First-principles data

Formula  Space group  Case  Functional  Remark  Result
Sb4MnSe8  R-3m, No. 166  -  TASK  -  electronic DOS in a window of about ±0.4 eV centered on the Fermi energy 0.358 states/eV per atom; spin polarisation in the vicinity of the Fermi level 5.79 %; maximum local spin moment 4.309 μ_B
Pt6Cu3AlIn2  C2/m, No. 12  -  BEEF-vdW  -  electronic DOS in a window of about ±0.4 eV centered on the Fermi energy 0.253 states/eV per atom
In6NSb2PAs2  Cm, No. 8  ε_biax = -1.2% in the (001) plane  DFT-PBEsol  -  electronic DOS in a window of about ±0.4 eV centered on the Fermi energy 0.153 states/eV per atom; strain energy Es 1.955 meV per atom; mean in-plane stress σ∥ (positive = tensile) -0.958 GPa
ordered InP0.5As0.5  P-3m1, No. 164  -  DFT-PBEsol  -  electronic DOS in a window of about ±0.4 eV centered on the Fermi energy 0.398 states/eV per atom
PdPtB  Fdd2, No. 43  -  DFT-PBEsol  -  electronic DOS in a window of about ±0.4 eV centered on the Fermi energy 0.267 states/eV per atom; GH 47.35 GPa; Young's modulus (Voigt–Reuss–Hill average) 132.6 GPa; highest Gamma-point phonon wavenumber of the calculated cell 696.9 cm^-1; relative energy E_rel (reference: Pmn21 ordering) -8.237 meV per atom; VRH Poisson's ratio 0.401
Au6Sn2Bi3Sb  Amm2, No. 38  +0.8% uniaxial strain parallel to [001]  DFT-PBEsol  -  electronic DOS in a window of about ±0.4 eV centered on the Fermi energy 0.436 states/eV per atom; strain energy Es 0.729 meV per atom; uniaxial stress (tension positive) 1.156 GPa
Sn5S2Se4Te4  P3m1, No. 156  -  rev-vdW-DF2  -  electronic DOS in a window of about ±0.4 eV centered on the Fermi energy 0.380 states/eV per atom
InNiF6  R-3, No. 148  spin-unpolarized  DFT-r2SCAN  -  electronic DOS in a window of about ±0.4 eV centered on the Fermi energy 0.582 states/eV per atom
Au2Co2TeO6  C2/m  -  DFT-PBEsol  -  electronic DOS in a window of about ±0.4 eV centered on the Fermi energy 0.600 states/eV per atom; spin polarisation in the vicinity of the Fermi level -56.45 %; maximum local spin moment 2.503 μ_B
Ca5Ga2P4  Cmce, No. 64  at a pressure of 8 GPa  DFT (LDA)  -  electronic DOS in a window of about ±0.4 eV centered on the Fermi energy 0.212 states/eV per atom
Zr4TiCrN6  C2/m, No. 12  -  WC  -  electronic DOS in a window of about ±0.4 eV centered on the Fermi energy 0.385 states/eV per atom; spin polarisation in the vicinity of the Fermi level 1.58 %; maximum local spin moment 1.488 μ_B
Ag7AuCd2Sb  Cm, No. 8  at the lattice parameters of Ag7AuGa2Sb  WC  -  electronic DOS in a window of about ±0.4 eV centered on the Fermi energy 0.260 states/eV per atom
TiAl2  I41/amd, No. 141  -  DFT-r2SCAN  -  electronic DOS in a window of about ±0.4 eV centered on the Fermi energy 0.416 states/eV per atom
Zr2ScFe2Cu  I4mm  +3.6% biaxial strain in the (110) plane, other dimensions held  DFT-r2SCAN  -  electronic DOS in a window of about ±0.4 eV centered on the Fermi energy 0.612 states/eV per atom; strain energy Es 37.52 meV per atom; mean in-plane stress σ∥ (positive = tensile) 9.712 GPa
TiMoSi2C4  P3m1  -  MS-PBEl  -  electronic DOS in a window of about ±0.4 eV centered on the Fermi energy 0.293 states/eV per atom
In5Te6  C2/m, No. 12  ε_biax = -1.5% in the (010) plane  DFT-r2SCAN  -  electronic DOS in a window of about ±0.4 eV centered on the Fermi energy 0.291 states/eV per atom; strain energy Es 3.239 meV per atom; mean in-plane stress σ∥ (positive = tensile) -1.100 GPa
ordered In0.5Ga0.5Se  P4/mmm, No. 123  -  DFT (LDA)  -  electronic DOS in a window of about ±0.4 eV centered on the Fermi energy 0.382 states/eV per atom
Fe13Ga3  Amm2  at 2.5 GPa  DFT-r2SCAN  -  electronic DOS in a window of about ±0.4 eV centered on the Fermi energy 0.513 states/eV per atom; spin polarisation in the vicinity of the Fermi level -36.52 %; maximum local spin moment 2.712 μ_B
C20H20AsF6O4S12  P-1  at 2 GPa  HSE06+D3(BJ)  -  electronic DOS in a window of about ±0.4 eV centered on the Fermi energy 0.056 states/eV per atom
Ta7VC4  Pm  -  DFT-PBEsol  -  electronic DOS in a window of about ±0.4 eV centered on the Fermi energy 0.325 states/eV per atom
Sn2CoNi9  P4/mmm, No. 123  -  DFT-r2SCAN  doubtful  electronic DOS in a window of about ±0.4 eV centered on the Fermi energy 0.833 states/eV per atom
Nb3Si5C8  P3m1, No. 156  at a pressure of 6 GPa  DFT-PBEsol  -  electronic DOS in a window of about ±0.4 eV centered on the Fermi energy 0.353 states/eV per atom
ScICl  P1  +0.75% biaxial strain in the (001) plane  rev-vdW-DF2  doubtful: the average over energy may be far from the value at the Fermi level itself, and can even change the other way  electronic DOS in a window of about ±0.4 eV centered on the Fermi energy 0.718 states/eV per atom
VHfTaS6  R-3  R-3 order with 0% unlike pairs  r2SCAN+D3(BJ)  -  electronic DOS in a window of about ±0.4 eV centered on the Fermi energy 0.415 states/eV per atom; spin polarisation in the vicinity of the Fermi level 62.32 %; maximum local spin moment 1.583 μ_B; relative energy E_rel (reference: R3 ordering) 23.44 meV per atom
La10Ag8ZnPt  I4/mmm, No. 139  -  DFT-r2SCAN  -  electronic DOS in a window of about ±0.4 eV centered on the Fermi energy 0.919 states/eV per atom
V2Pt2S6TeSe  P1, No. 1  ferromagnetic  DFT-r2SCAN  -  electronic DOS in a window of about ±0.4 eV centered on the Fermi energy 0.246 states/eV per atom; spin polarisation in the vicinity of the Fermi level 55.85 %; maximum local spin moment 1.228 μ_B
TaCoSi  Pnma  -  LDA (VWN)  -  electronic DOS in a window of about ±0.4 eV centered on the Fermi energy 0.468 states/eV per atom
neptunium disilicide (NpSi2)  C2/c, No. 15  ε_biax = +1% in the (010) plane  DFT-PBEsol  -  electronic DOS in a window of about ±0.4 eV centered on the Fermi energy 1.845 states/eV per atom; maximum local spin moment 3.332 μ_B; strain energy Es 3.199 meV per atom; mean in-plane stress σ∥ (positive = tensile) 2.888 GPa
Sr2Ba2SiGe  Imma, No. 74  -  DFT-r2SCAN  -  electronic DOS in a window of about ±0.4 eV centered on the Fermi energy 0.296 states/eV per atom
InB6N4As3  Imm2, No. 44  ε_biax = -2.4% in the (010) plane  DFT (LDA)  -  electronic DOS in a window of about ±0.4 eV centered on the Fermi energy 0.067 states/eV per atom
La2PdGa3  Fmmm, No. 69  -  rMS-RPBEl  -  electronic DOS in a window of about ±0.4 eV centered on the Fermi energy 0.763 states/eV per atom
TiSn4  Cmmm, No. 65  -  HSE06+D3(BJ)  -  electronic DOS in a window of about ±0.4 eV centered on the Fermi energy 0.352 states/eV per atom